NiCu4 [C2/m, monoclinic] by PBE -> unit-cell parameter a 8.449 Å, lattice parameter b 2.551 Å, lattice constant c 6.246 Å, mass density 8.874 g/cm3, mean nearest-neighbor separation 2.529 Å, β (conventional cell) 119.5 degrees
WSSe [P-3m1, trigonal] by PBE+D3(BJ) -> unit-cell parameter a 3.214 Å, lattice constant c 12.46 Å
Al2PAs [Cm, monoclinic], biaxially strained by -3.6% in the (11-20) plane ({110} in cubic notation) by PBEsol -> unit-cell parameter a 6.581 Å, lattice parameter b 4.048 Å, lattice constant c 6.583 Å
Ga4TeSe2S [P3m1, trigonal] by r²SCAN+D3(BJ) -> unit-cell parameter a 3.797 Å, lattice constant c 16.23 Å
GaAlP2 [Cm, monoclinic] by r2SCAN -> unit-cell parameter a 14.33 Å, lattice parameter b 3.852 Å, lattice constant c 9.204 Å
HfTa2C3 [P-3m1, trigonal] by PBEsol -> unit-cell parameter a 3.179 Å, lattice constant c 7.788 Å, mass density 14.04 g/cm3, mean nearest-neighbor separation 2.239 Å, shortest interatomic distance d_min 2.229 Å
NbC (niobium(IV) carbide) [I4/mmm, tetragonal], N_C, (001)-oriented, in-plane biaxial strain of +1.6%, 1 of 16 sites doped by PBEsol -> unit-cell parameter a 3.196 Å, lattice constant c 4.424 Å, average distance from the dopant site to its 6 nearest neighbors 2.305 Å, volume change per atom -0.008 %
TaMoSSe3 [P3m1, trigonal], biaxially strained by +1% in the (0001) plane by PBE+D3(BJ) -> unit-cell parameter a 3.354 Å, lattice constant c 12.45 Å
TiNb2CN2 [Imm2, orthorhombic], Hf_Nb (site 1 of 2), 25% Hf-doped by PBEsol -> unit-cell parameter a 3.092 Å, lattice parameter b 4.379 Å, lattice constant c 9.281 Å, average distance from the dopant site to its 6 nearest neighbors 2.204 Å, volume change per atom 1.600 %
AgCuIn4 [I422, tetragonal] by PBEsol -> unit-cell parameter a 6.739 Å, lattice constant c 5.408 Å
Nb2Ru3Co3 [P-4m2, tetragonal], Au_Ru (next to 4 Co, 4 Nb and 4 Ru), 16.7% Au-doped by PBEsol -> unit-cell parameter a 3.778 Å, lattice constant c 7.363 Å, average distance from the dopant site to its 12 nearest neighbors 2.680 Å, volume change per atom 1.363 %
KNaTa2O6 [P4/mmm, tetragonal], N_O (4-fold site), 1 of 24 replaced by PBEsol -> unit-cell parameter a 3.970 Å, lattice constant c 7.942 Å, average distance from the dopant site to its 2 nearest neighbors 2.019 Å, volume change per atom 0.415 %
GeSb2S2Te2 [R3m, rhombohedral] by rVV10 -> unit-cell parameter a 4.146 Å, lattice constant c 39.40 Å, mass density 5.397 g/cm3, mean nearest-neighbor separation 2.853 Å, avg. interlayer spacing 13.13 Å
ZrPdSn [F-43m], In substituting for Sn, 1 in 8 by r2SCAN -> unit-cell parameter a 6.362 Å, average distance from the dopant site to its 4 nearest neighbors 2.772 Å, volume change per atom 0.238 %
Fe2CoNi [Pmmm] by PBEsol -> unit-cell parameter a 2.481 Å, lattice parameter b 3.477 Å, lattice constant c 4.995 Å
B2NP [R3m, rhombohedral], Si_B (next to 1 N), 1 of 14 replaced by PBEsol -> unit-cell parameter a 2.926 Å, lattice constant c 14.65 Å, mean shortest interatomic distance from the doping site 1.750 Å, volume change per atom 3.947 %